Calculated properties

crystal	space group	case	method	remark	result	experiment
α-MnAs	P63/mmc	-	rSCAN	-	density of states within about 0.2 eV of the Fermi energy 0.412 states/eV per atom; average Fermi velocity 5.597 10⁵ m/s; near-EF spin polarization 12.01 %; max. atomic spin moment ms 3.748 μB	ordered moment = 3.4 μB (NiAs type, for Mn)
B2 CoAl	Pm-3m	-	DFT (r2SCAN)	-	density of states within about 0.2 eV of the Fermi energy 0.347 states/eV per atom	-
Ba2Ag2CSe	P-6m2	at 1.5 GPa	DFT-PBEsol	doubtful	density of states within about 0.2 eV of the Fermi energy 0.091 states/eV per atom	-
tetragonal CoNiSi4	No. 123	+1% axial strain in the [001] direction	DFT (r2SCAN)	-	density of states within about 0.2 eV of the Fermi energy 0.186 states/eV per atom	-